DFT results

crystal & symmetry & case & functional & remark & max. stable charge state q [e] \\
\hline
orthorhombic Si$_2$CN$_4$ (silicon carbodiimide nitride) & No. 41 & Cd$_{\mathrm{Si}}$ center & HSE06 & a further charge may be stable & 2 \\